First-principles data

[r2SCAN with HSE06 band edges] ordered In0.75Al0.25P (P-43m, #215), vacant aluminum site, growth conditions most conducive to defect formation: formation energy with the Fermi level at midgap = 2.75 eV
[r2SCAN+rVV10 with HSE06 band edges] Zn3BeTe4 (P-43m), interstitial Te, in the growth that favours it most: formation energy with the Fermi level at midgap = 2.79 eV
[r2SCAN with HSE06 band edges] ZrP2O7 (zirconium pyrophosphate) (Pnnm, #58), substitutional tantalum on the zirconium site, growth conditions most conducive to defect formation (remark: further charges may be stable; The perfect crystal gains by a distortion that a defect or a carrier set off in another calculation, so it is probably unstable at 0 K, and these numbers are for the undistorted form): formation energy with the Fermi level at midgap = -0.16 eV
[r2SCAN with HSE06 band edges] ordered CaZr0.5Ti0.5SiO5 (P-1, #2), vacant oxygen site, 2i, frac. coords. 0.27 0.39 0.11, growth conditions minimizing the defect's E_form (remark: further charges may be stable): formation energy with the Fermi level at midgap = -0.77 eV
[r2SCAN+rVV10 with HSE06 band edges] ordered InAs0.75P0.25 (P-43m, #215), substitutional carbon on the phosphorus site, growth conditions most conducive to defect formation: formation energy with the Fermi level at midgap = 2.59 eV
[r2SCAN with HSE06 band edges] Li2GeO3 (Cmc21), F on O's site, site 8b at 0.15 0.18 0.4, in the growth that favours it most: formation energy with the Fermi level at midgap = 0.59 eV
[r2SCAN with HSE06 band edges] SrCu2GeS4 (P3221, #154), vacant strontium site, growth conditions most conducive to defect formation (remark: further charges may be stable): formation energy with the Fermi level at midgap = 0.59 eV
[r2SCAN+rVV10 with HSE06 band edges] rhombohedral Sb2Te3 (R-3m), interstitial Ti, in the growth that favours it most (remark: further charges may be stable): formation energy with the Fermi level at midgap = 2.03 eV
[r2SCAN+rVV10 with HSE06 band edges] wurtzite CdSe (P63mc), Ti on Cd's site, in the growth that favours it most: formation energy with the Fermi level at midgap = 0.44 eV
[r2SCAN with HSE06 band edges] FeSi4As4 (P1, #1), substitutional tin on the arsenic site, Wyckoff position 1a at (0.33, 0.23, 0.77), chemical potentials most favourable to the defect: formation energy with the Fermi level at midgap = 1.53 eV
[r2SCAN with HSE06 band edges] nowackiite (Cu6Zn3As4S12), vacant zinc site, growth conditions most conducive to defect formation (remark: further charges may be stable): formation energy with the Fermi level at midgap = -0.13 eV
[r2SCAN+rVV10 with HSE06 band edges] ZrSnS3 (Pnma, #62), vacant tin site, growth conditions most conducive to defect formation (remark: further charges may be stable): formation energy with the Fermi level at midgap = 1.24 eV
[r2SCAN with HSE06 band edges] AlSnSbO6 (P-31c), Al vacancy, in the growth that favours it most (remark: further charges may be stable): formation energy with the Fermi level at midgap = 5.93 eV
[r2SCAN+rVV10 with HSE06 band edges] stannite Cu2HgSnTe4, substitutional magnesium on the copper site, growth conditions most conducive to defect formation (remark: further charges may be stable): formation energy with the Fermi level at midgap = 0.40 eV
[r2SCAN+rVV10 with HSE06 band edges] InGeS3 (P-31m, #162), vacant germanium site, growth conditions most conducive to defect formation (remark: further charges may be stable): formation energy with the Fermi level at midgap = 2.03 eV
[r2SCAN+rVV10 with HSE06 band edges] chalcopyrite cadmium tin phosphide (I-42d, #122), antisite tin on the cadmium sublattice, growth conditions most conducive to defect formation (remark: further charges may be stable): formation energy with the Fermi level at midgap = 0.48 eV